DFT results

Within r2SCAN+rVV10//rev-vdW-DF2, Ir(EtCp)(CO) adsorbed on Ir(111) (remark: the same calculation in rev-vdW-DF2 missed its lab check) is found to have a ΔE_f [Ir(s), CH4(g), H2O(g), H2(g) reference] of 7.36 eV.
Within HSE06 (relaxed in HSE06), oxygen vacancy (V_O) in amorphous indium zinc oxide with In:Zn = 1:1 (mean over sites, E_F = E_CBM, vs. ½O2) (remark: a learned potential made the glass; not checked against measurements; some of its traps are shallow in r2SCAN, and may ionise in a larger cell) is found to have an energy required to form the defect in charge state 0 of 3.13 eV.